Compound  Space group  Theory  Calculated band gap with spin-orbit coupling [eV]  expt.
In2SnSiP4  Fmm2  HSE06 hybrid DFT  0.00  -
TaVS<sub>4</sub>  P2/m, monoclinic  r²SCAN+rVV10  0.00  -
PdAg<sub>4</sub>Sn  C2/m, monoclinic  r2SCAN meta-GGA  0.00  -
CaAg<sub>8</sub>Te<sub>6</sub>  R-3, rhombohedral  HSE06 hybrid DFT  0.00  -
NpPd<sub>5</sub>Al<sub>2</sub>  I4/mmm, tetragonal  r2SCAN meta-GGA  0.00  band gap = 0 eV (ZrNi2Al5 type, a metal, no gap)
CuScGeTe3  Cmcm  r²SCAN+rVV10  0.00  -
HfVAl  Cmcm  r2SCAN meta-GGA  0.00  -
SrCaLa<sub>2</sub>Te<sub>4</sub>  P2/m, monoclinic  HSE06 hybrid DFT  0.00  -